Calculated properties

1. Zr3Mn8Ga (space group #156), neutral missing zirconium atom (next to 1 Ga, 12 Mn and 3 Zr), 36-atom host supercell: r2SCAN (remark: doubtful) electronic DOS in a window of about ±0.4 eV centered on the Fermi energy 0.913 states/eV per atom, spin polarization near the Fermi level -4.76 %
2. La2Ni4AgP3 (space group #115), neutral missing nickel atom (site 1 of 3), 30-atom host supercell: BEEF-vdW electronic DOS in a window of about ±0.4 eV centered on the Fermi energy 0.538 states/eV per atom
3. Zr3Fe2Si3 (space group #63), germanium at the silicon position (next to 2 Fe and 7 Zr), 1 out of 18: HSE06 electronic DOS in a window of about ±0.4 eV centered on the Fermi energy 0.517 states/eV per atom
4. VIr3 (space group Pm-3m): PBEsol electronic DOS in a window of about ±0.4 eV centered on the Fermi energy 0.656 states/eV per atom
5. RuRh2Co2Al5 (space group P2/m): r2SCAN electronic DOS in a window of about ±0.4 eV centered on the Fermi energy 0.240 states/eV per atom, mixing energy relative to Ru3Co2Al5 and Rh3Co2Al5 in the P2/m structure -26.73 meV per atom
6. ZrNiCuAl (space group #216), gallium at the aluminum position, 1 out of 8: optB88-vdW electronic DOS in a window of about ±0.4 eV centered on the Fermi energy 0.469 states/eV per atom
7. Zr2AgAl2 (space group #127), neutral silver on the zirconium site, 40-atom host supercell: r2SCAN electronic DOS in a window of about ±0.4 eV centered on the Fermi energy 0.487 states/eV per atom
8. UNi4Al (space group #216), neutral uranium on the nickel site, 24-atom host supercell: AM05 electronic DOS in a window of about ±0.4 eV centered on the Fermi energy 1.376 states/eV per atom
9. CsPd2F5 (space group #15), neutral interstitial hydrogen, 32-atom host supercell: rev-vdW-DF2 electronic DOS in a window of about ±0.4 eV centered on the Fermi energy 0.333 states/eV per atom
10. Ca2GaBi4 (space group #139): v2-sregTM (remark: doubtful) electronic DOS in a window of about ±0.4 eV centered on the Fermi energy 0.425 states/eV per atom
11. Zr3AlC2 MAX phase (space group #194): r2SCAN electronic DOS in a window of about ±0.4 eV centered on the Fermi energy 0.275 states/eV per atom
12. MgCoZn12 (space group #12), neutral missing zinc atom (site 2 of 4), 28-atom host supercell: PBEsol electronic DOS in a window of about ±0.4 eV centered on the Fermi energy 0.312 states/eV per atom
13. W2Mo5 (space group #139), neutral missing molybdenum atom (next to 4 Mo and 4 W), 35-atom host supercell: r2SCAN+D3(BJ) electronic DOS in a window of about ±0.4 eV centered on the Fermi energy 0.547 states/eV per atom
14. SnGe4 (space group #8), neutral missing germanium atom (site 8 of 8), 30-atom host supercell: r2SCAN electronic DOS in a window of about ±0.4 eV centered on the Fermi energy 0.208 states/eV per atom
15. MgYCu4 (space group F-43m), neutral Cu-on-Y antisite, 24-atom cell: HSE06 electronic DOS in a window of about ±0.4 eV centered on the Fermi energy 0.381 states/eV per atom
16. Nb2PtSi2 (space group C2/m), neutral Pt vacancy, 30-atom cell: PBEsol (remark: doubtful: the average over energy may be far from the value at the Fermi level itself, and can even change the other way) electronic DOS in a window of about ±0.4 eV centered on the Fermi energy 0.430 states/eV per atom
17. PtAl3 (space group #63), neutral missing platinum atom, 32-atom host supercell: HSE12 electronic DOS in a window of about ±0.4 eV centered on the Fermi energy 0.221 states/eV per atom
18. ZrPdAg (space group #129), scandium at the zirconium position, 1 out of 8: PBEsol electronic DOS in a window of about ±0.4 eV centered on the Fermi energy 0.668 states/eV per atom
19. Sc2CrIr5B2 (space group #127), gallium at the boron position, 1 out of 8: AM05 electronic DOS in a window of about ±0.4 eV centered on the Fermi energy 0.534 states/eV per atom, spin polarization near the Fermi level 55.91 %, net μ_spin per cell 9.951 μB, largest local spin magnetic moment μ_spin 2.440 μB
20. HfNiAl (space group P-62m), Fe substituting for Ni (6-fold site), 1 in 9: MGGAC electronic DOS in a window of about ±0.4 eV centered on the Fermi energy 0.473 states/eV per atom
21. MoAl12 (space group #204), titanium at the aluminum position, doped with 8.33% titanium: r2SCAN electronic DOS in a window of about ±0.4 eV centered on the Fermi energy 0.458 states/eV per atom
22. MnFeNi2 (space group #123), cobalt at the nickel position, 1 out of 16: PBEsol electronic DOS in a window of about ±0.4 eV centered on the Fermi energy 1.067 states/eV per atom, net μ_spin per cell 0.000 μB, largest local spin magnetic moment μ_spin 2.774 μB
23. Rh2NiAl (space group #123), silicon at the aluminum position, 1 out of 8: r2SCAN (remark: doubtful: the average over energy may be far from the value at the Fermi level itself, and can even change the other way) electronic DOS in a window of about ±0.4 eV centered on the Fermi energy 0.880 states/eV per atom
24. Ca5Ga3 (space group #69), barium at the calcium position (4-fold site), 1 out of 20: N12 electronic DOS in a window of about ±0.4 eV centered on the Fermi energy 0.820 states/eV per atom
25. Sb8Te3 (space group #12), neutral interstitial nitrogen, 33-atom host supercell: rev-vdW-DF2 electronic DOS in a window of about ±0.4 eV centered on the Fermi energy 0.241 states/eV per atom
26. SnPtTa4Te12 (space group #2): TM electronic DOS in a window of about ±0.4 eV centered on the Fermi energy 0.541 states/eV per atom
27. Ag14GaSn (space group Amm2), neutral Ag vacancy (site 6 of 7), 32-atom cell: rVV10 electronic DOS in a window of about ±0.4 eV centered on the Fermi energy 0.290 states/eV per atom
28. HfPtPd2 (space group Cmcm): PBEsol electronic DOS in a window of about ±0.4 eV centered on the Fermi energy 0.263 states/eV per atom
29. ScRh2Pt (space group #123), silver at the rhodium position, doped with 12.5% silver: OFR2 electronic DOS in a window of about ±0.4 eV centered on the Fermi energy 0.894 states/eV per atom
30. CuAl3 (space group #139), cadmium at the aluminum position (site 1 of 2), 1 out of 24: r2SCAN+SOC electronic DOS in a window of about ±0.4 eV centered on the Fermi energy 0.353 states/eV per atom
31. NiAsS (space group #198): HISS electronic DOS in a window of about ±0.4 eV centered on the Fermi energy 0.383 states/eV per atom
32. WMo8 (space group I4/mmm), neutral O interstitial, 27-atom cell: vdW-DF-C09 electronic DOS in a window of about ±0.4 eV centered on the Fermi energy 0.668 states/eV per atom